DFT results

Compound  Space group  Case  Functional  Remark  Result
Na3SeO4H  P-43m, #215  -  revM06  -  calculated minimum vertical band gap 5.867 eV
Ta2NbWRu2  Cmmm  +3% uniaxial strain along [001]  r2SCAN-L  -  calculated VBM–CBM gap 0.0 eV
BaYAgSe3  Cmcm  on the lattice of BaYAgTe3  r2SCAN  -  calculated minimum vertical band gap 1.992 eV
ScSbO4  P21/c, #14  -  LDA  doubtful: it includes the strain energy of another functional's geometry  enthalpy of formation -2.7 eV per atom
Ta2WCN2  Pm, #6  -  HSE06  -  near-Fermi-level density of states (DOS, window half-width ≈ 0.2 eV) 0.093 states/eV per atom
Sc2CuGa3  P3m1, #156  -  LDA  -  near-Fermi-level density of states (DOS, window half-width ≈ 0.2 eV) 0.238 states/eV per atom
RuPd  P4/nmm, #129  -  HSE06  -  near-Fermi-level density of states (DOS, window half-width ≈ 0.2 eV) 0.788 states/eV per atom; mean magnitude of the group velocity on the Fermi surface 6.052 10⁵ m/s
La2Cr4Si3GeC2  I4mm  -  r2SCAN  doubtful: the cell and its end members may not have kept one structure  mixing enthalpy with respect to P4/mmm LaCr2Si2C and P4/mmm LaCr2Ge2C -42.58 meV/atom
Pb4SeTe3  P4/mmm, #123  (110) biaxial strain, ε = +1.5%  HSE06  -  calculated VBM–CBM gap 0.8 eV
AsF4  P1, #1  P = 3 GPa  HSE06+D3(BJ)  -  calculated minimum vertical band gap 7.089 eV
Mg4NiRh  Cmmm  -3% biaxial strain in the (010) plane, other dimensions held  HSE06  -  lowest Γ-point phonon frequency excluding acoustic modes (imaginary reported as negative) 152.9 cm-1
MoTa3  Immm, #71  P = 8 GPa  PET-OMAD-S (machine-learned potential)  -  lowest Γ-point phonon frequency excluding acoustic modes (imaginary reported as negative) 125.5 cm-1